| Compound | Case | Functional | Remark | Position of the +2/+1 level above the valence-band top of orthorhombic Hf0.5Zr0.5O2 [eV] |
|---|---|---|---|---|
| interstitial O near the orthorhombic Hf0.5Zr0.5O2(100)/amorphous SiO2 interface | 0.4 Å into the orthorhombic Hf0.5Zr0.5O2 from interface 2, bonded to 1 Hf + 1 Si + 1 Zr at charge +2, bonded to 1 Hf + 1 Si + 1 Zr at charge -2 | HISS | one site in one model; its rebonding leaves an atom further out short of a bond; the defect moves or rebonds away from this site; its depth differs with its charge; the same calculation in HSE06 missed its lab check | 1.73 |